Formula & System & Theory & Remark & ¹⁷O C_Q [MHz] \\
\hline
InGaZnO$_{4}$ (amorphous, low density, 5.24 g/cm³) & O atom (bonded to 1 In, 2 Ga and 1 Zn; 3.48 Å from the defect) at interstitial H (charge +1; as a hydroxyl; nearest metals Ga at 2.4 Å, Zn at 2.5 Å, In at 2.9 Å, Zn at 2.9 Å and Zn at 3.0 Å) & HSE06 on r2SCAN geometries & such values missed their lab check; a learned potential made the glass; includes a lasting rearrangement of the glass & 2.80 \\